compound & space group & method & result \\
\hline
Na3La2(BO3)3 & Amm2 & DFT-r2SCAN & computed band gap 4.43 eV \\
CsAuThTe$_3$ & Cmcm, no. 63 & DFT-HSE06 & computed minimum vertical gap between the valence and conduction bands 1.58 eV \\